Computed values

Crystal	System	Method	Remark	log10 of the uptake rate on Ru(0001) over that on hydroxylated Si₃N₄ at 150 °C	log10 of the uptake rate on Ru(0001) over that on hydroxylated Si₃N₄ at 250 °C	log10 of the uptake rate on Ru(0001) over that on hydroxylated Si₃N₄ at 350 °C
bare Ru(0001) surface relative to the β-Si₃N₄(0001) surface with OH and NH densities of 6.0 and 6.0 nm⁻²	initial uptake of bis(ethylcyclopentadienyl)ruthenium after the inhibitor 3-hexyne (100 Pa; a full layer wherever it stays), under 10 Pa of precursor	transition-state theory on optB88-vdW//r²SCAN+rVV10 (no better than guessing on published processes)	r2SCAN+rVV10 missed its lab check on sticking probabilities; first steps on ideal surfaces, not a film's selectivity; the slab has a lower form; this approach missed its lab check on selectivity; uptake on Ru(0001) is rough	1.8	0.2	-0.9